First-principles data

| formula | symmetry | functional | result |
|---|---|---|---|
| Cs6OTe2 | Fm-3m | r2SCAN+rVV10 | electron effective mass mn* (density of states) 0.39 m_0; effective density of states in the conduction band at room temperature 6.2e+18 per cm³; spacing of the two lowest CBs 0.50 eV; effective mass of holes 1.1 m_0; mdh* 2.0 m_0; hole effective density of states (Nv) at room temperature 7.3e+19 per cm³ |
| Tl8I4Br3F | C2/m | r2SCAN+rVV10 | average net Bader charge per Tl atom 0.64 e; average net Bader charge per I atom -0.58 e; average net Bader charge per Br atom -0.66 e; average net Bader charge per F atom -0.83 e |